DFT results

InGaBiBr (P63mc), on the lattice of InGaBiCl
functional: PBE+D3(BJ)
mean distance to the nearest neighbour: 2.733 Å
mean distance from the Br site to its 3 nearest neighbours: 2.753 Å

monoclinic Co5SbO12 (C2/m, No. 12), shear strain of +0.75% between the [010] and [001] directions
functional: PBE+D3(BJ)
mean distance to the nearest neighbour: 1.896 Å
shortest distance from Sb to its first shell of neighbours: 2.013 Å
longest distance from Sb to its first shell of neighbours: 2.014 Å

GeSSe, sheet, in the unit cell of SnSSe
functional: LDA
mean distance to the nearest neighbour: 2.483 Å
height between the outermost atoms: 2.889 Å
mean distance from the Ge site to its 6 nearest neighbours: 2.533 Å

orthorhombic Ni9PtFeMn (Amm2, No. 38), (001) biaxial strain, ε∥ = +2.4%, ε⊥ = 0
functional: GGA-PBEsol
mean distance to the nearest neighbour: 2.468 Å
shortest distance from Pt to its first shell of neighbours: 2.537 Å
longest distance from Pt to its first shell of neighbours: 2.583 Å

monoclinic Ga3Sc2YN6 (C2, No. 5), (010) biaxial strain, ε∥ = +1.5%, ε⊥ = 0
functional: GGA-PBEsol
mean distance to the nearest neighbour: 2.141 Å
shortest distance from N to its first shell of neighbours: 2.063 Å
longest distance from N to its first shell of neighbours: 2.377 Å

monoclinic HfO2 (P21/c), +1.5% biaxial strain in the (001) plane, other dimensions held
functional: GGA-PBEsol
mean distance to the nearest neighbour: 2.088 Å
shortest distance from Hf to its first shell of neighbours: 2.054 Å
longest distance from Hf to its first shell of neighbours: 2.262 Å

MoRu9 (P-6m2), -1.5% biaxial strain in the (0001) plane, other dimensions held
functional: r²SCAN
mean distance to the nearest neighbour: 2.630 Å
shortest distance from Ru to its first shell of neighbours: 2.618 Å
longest distance from Ru to its first shell of neighbours: 2.713 Å

orthorhombic mercuric sulfate (Pmn2_1, No. 31), in the unit cell of CdSO4
functional: GGA-PBEsol
mean distance to the nearest neighbour: 1.608 Å
mean distance from the Hg site to its 6 nearest neighbours: 2.408 Å

orthorhombic Al3InSb2As2 (Amm2, No. 38), in the unit cell of GaAl3Sb2As2
functional: GGA-PBEsol
mean distance to the nearest neighbour: 2.516 Å
mean distance from the In site to its 4 nearest neighbours: 2.652 Å

orthorhombic IrGe (Pnma, No. 62), (001) biaxial strain, ε∥ = +1%, ε⊥ = 0
functional: r²SCAN
mean distance to the nearest neighbour: 2.491 Å
shortest distance from Ir to its first shell of neighbours: 2.491 Å
longest distance from Ir to its first shell of neighbours: 3.213 Å

VGe2As, sheet, both in-plane lattice constants changed by -0.5%
functional: GGA-PBE
mean distance to the nearest neighbour: 2.504 Å
height between the outermost atoms: 4.123 Å
shortest distance from As to its first shell of neighbours: 2.447 Å
longest distance from As to its first shell of neighbours: 2.712 Å

tetragonal NbFePb2O6 (P4/mmm, No. 123), (001) biaxial strain, ε∥ = +2.4%, ε⊥ = 0
functional: GGA-PBE
remark: not the ground state
mean distance to the nearest neighbour: 2.159 Å
shortest distance from Pb to its first shell of neighbours: 2.715 Å
longest distance from Pb to its first shell of neighbours: 3.085 Å